Calculated properties

substitutional Hf on one Al site 2.9 Å below the Al-terminated NiAl(100) surface by rev-vdW-DF2 (remark: this method missed its lab check on pure metals; the clean slab may be magnetic) -> E_f(Hf_Al) with respect to solid Hf and Al 0.61 eV